First-principles data

Ti substituting for V in CaV2O4 (Cmcm) (1 in 12) was studied in PBEsol (remark: doubtful), where its density of states within about 0.4 eV of the Fermi level equals 0.426 states/eV per atom.
Within HSE06, Au substituting for Cu in ScCoCuSn (F-43m) (1 in 8) is found to have a density of states within about 0.4 eV of the Fermi level of 0.493 states/eV per atom.